Calculated properties

| Crystal | Symmetry | System | Theory | Result |
|---|---|---|---|---|
| Ti$_{3}$TeS$_{5}$ | P3m1 | - | r²SCAN+rVV10 | width of the hyperbolic range of photon energy 0.02 eV; chroma C* 15; lightness L* 71; redness a* -7; yellowness b* 13.5; least plasma energy over polarisations 0.44 eV |
| HfZrSb | Pnma | (210) slab | r²SCAN | surface energy 1.40 J/m2 |
| Mg$_{3}$MoN$_{4}$ | Pmn2$_{1}$ | - | r²SCAN+rVV10 | density 3.68 g/cm³; energy above competing phases -62 meV/atom; cohesive energy 4.86 eV/atom |
| takedaite (tricalcium borate) | - | - | r²SCAN | shear modulus 39 GPa; Young's modulus 102 GPa |
| Ti$_{4}$Rh$_{3}$ | I4/mmm | (112) slab | r²SCAN | surface energy 2.03 J/m2 |
| Nb3As | Pm-3n | - | r²SCAN | net moment 0.00 μB/atom |
| Tl$_{2}$MnSnTe$_{4}$ | I$\bar{4}$2m | - | r²SCAN | highest zone-centre line's slope with pressure 3.62 cm⁻¹ per GPa; highest zone-centre line's Grüneisen parameter 0.41; highest Raman-active line's slope with pressure 3.62 cm⁻¹ per GPa; least Grüneisen parameter of a zone-centre line above 50 cm⁻¹ -0.02; bulk modulus under hydrostatic pressure 23 GPa; highest vibration at Γ, without the longitudinal shift 200 cm⁻¹ |
| Ag$_{2}$TeS$_{3}$ | Cc | - | r²SCAN+rVV10 | density 5.39 g/cm³; energy above competing phases -5 meV/atom; cohesive energy 3.10 eV/atom |